{"formula": "a Si dangling bond (backed by one Ge, one O and one Si) near the interface of SiO2 on Si0.5Ge0.5(001) strained to Si", "case": "0.7 Å into the Si0.5Ge0.5 from interface 2, total charge +1, reaction: among the atoms of Si-H + H in a bond of the channel, a step that breaks Si-H and Si-H and forms Si-Si and H-H", "xc": "r²SCAN", "remark": "one path at one site in one model; the same calculation in HSE06 missed its lab check", "energy of the initial configuration referenced to the lone neutral dangling bond, a free H2 molecule and a hole at the Si0.5Ge0.5 VBM [eV]": 0.23, "product-state energy referenced to the neutral dangling bond alone, gaseous H2 and a hole at the valence band edge of Si0.5Ge0.5 [eV]": 0.65}